Calculated properties

r2SCAN gives Ba₃Au in P3̄m1 a theoretical density of 4.63 g cm⁻³ and an E_coh per atom of 2.78 eV/atom.
PBEsol predicts that MgRh₂Si in Fm3̄m has a theoretical density of 8.19 g cm⁻³ and a total DOS at the Fermi energy of 0.26 per eV per atom.
r2SCAN predicts that RbZr3C2O2 in P3m1 has a net magnetization of 0.0 μB/atom.
r2SCAN predicts that Ac₃GaO₆ in P2₁/c has an electron band mass of 0.34 m_0.
optB86b-vdW gives InNbS₂ in P6̄m2 a theoretical density of 5.44 g cm⁻³, a ΔE vs. competing phases of -19 meV atom⁻¹ and a total DOS at the Fermi energy of 0.37 per eV per atom.
r2SCAN predicts that ZrO₂ in Pnma has a static k value of 17. In the lab, ZrO2 (tetragonal, P42/nmc) shows a static permittivity of 26 (ceramic, 298 K, at 100 kHz).
HSE06 predicts that Ca₃BN₃ in P4/mmm has a ΔH_f of -1.1 eV/atom.
r2SCAN predicts that LuNiIrB in P1 has a net transport spin polarization along the majority-spin direction of 0.0 %, a minimum plasma frequency over all directions of 1.91 eV, a largest principal value of the plasma frequency tensor of 2.58 eV, a resistivity–mean free path product of 25.1 10⁻¹⁶ Ω m², a resistivity–mean free path product along the most favorable axis of 18.0 10⁻¹⁶ Ω m² and a highest ρλ among the transport axes of 32.0 10⁻¹⁶ Ω m².
PBE gives Th₃In₅ in Cmcm a minimum plasma frequency over all directions of 2.35 eV, a largest principal value of the plasma frequency tensor of 2.54 eV, a root mean square Fermi velocity of 3.35 10⁵ m/s, a resistivity–mean free path product of 29.8 10⁻¹⁶ Ω m², a resistivity–mean free path product along the most favorable axis of 27.0 10⁻¹⁶ Ω m² and a highest ρλ among the transport axes of 32.3 10⁻¹⁶ Ω m².
r2SCAN+rVV10 predicts that Ba₂GeSb₄S₁₀ in P4₂/mbc has a theoretical density of 4.35 g cm⁻³, a ΔE vs. competing phases of -5 meV atom⁻¹ and an E_coh per atom of 3.88 eV/atom. Measurements on Ba2GeSb4S10 (tetragonal) find a density of 4.395 g/cm³ (calculated from X-ray cell).
r2SCAN gives CaLaO(BO₃) in Pmm2 a net magnetization of 0.0 μB/atom.
r2SCAN+rVV10 gives HgGa₃ in R3̄m a largest principal value of the plasma frequency tensor of 8.66 eV and a ħω_p,max − ħω_p,min of 1.40 eV.
r2SCAN gives Sc₂Ir₆P in Fm3̄m a hyperbolic bandwidth of 0.00 eV, a CIELAB chroma of 6, a CIE 1976 lightness (L*) of 82, a CIELAB a* of -3, a b* of 5 and a smallest eigenvalue of the plasma frequency tensor of 3.77 eV.
r2SCAN gives orthorhombic AgAlO₂ a DOS effective mass of electrons m_de of 0.391 m_0, a m*_e along the lightest axis of 0.342 m_0, an electron effective mass in the heaviest direction of 0.468 m_0, a vertical energy gap from the conduction band edge to the next band up of 3.57 eV, a hole density-of-states effective mass of 5.236 m_0 and a smallest principal effective mass of holes of 1.956 m_0.
r2SCAN+rVV10 gives RbLiHfSe₃ in Cmcm a theoretical density of 5.60 g cm⁻³, a ΔE vs. competing phases of -8 meV atom⁻¹ and an E_coh per atom of 4.43 eV/atom.
r2SCAN, of the electrons alone, at long wavelengths gives CsCuZrSe₃ in Cmcm a birefringence δ of 1.032 and a refractive index n of 2.912.
PBEsol, with the gap widened to HSE06's predicts that PbI₂ in P6₃/mmc (carriers: holes) has an optical dielectric constant ε_∞ with the gap opened to match HSE06 of 5.4 and a total (electronic + ionic) dielectric constant with the gap shifted to that of HSE06 of 11.3.
LDA gives GdAc4S5 in I4/m a TD-DFT optical penetration depth δ_p at λ = 30.4 nm of 47.5 nm, a TD-DFT optical penetration depth δ_p at λ = 58.4 nm of 9.1 nm, a reflectivity at 30.4 nm (TDDFT) of 0.73 %, a reflectivity at 58.4 nm (TDDFT) of 7.4 % and an absorption length ratio L_abs(30.4 nm)/L_abs(58.4 nm) of 5.2.
r2SCAN+rVV10 gives Na4BaTe2 in P21/m a V/N of 37 Å3/atom.
r2SCAN+rVV10 predicts that LiYPdSn in F4̄3m has a theoretical density of 7.12 g cm⁻³, a ΔE vs. competing phases of -58 meV atom⁻¹ and an E_coh per atom of 4.33 eV/atom.
r2SCAN gives AgMoO₂(AsO₄) in Pnma a computed Kane energy E_P of the lowest direct interband transition of 0.00 eV.
HSE06 predicts that GaB₂F₇ in P1 has a computed energy band gap of 6.6 eV.
PBEsol, quasi-harmonic to first order predicts that Zr₃Tc₃Si₂B in P6̄2m has a mean linear thermal expansivity at 300 K calculated with the PBEsol functional of 6.3 ppm/°C, a DFT-PBEsol average linear TEC in the range 300–1000 K of 7.0 ppm/°C and a GGA-PBEsol mean Grüneisen coefficient at 300 K of 1.57.
PBEsol gives BaPb₂AuO₆ in Cmmm a V/N of 16 Å3/atom.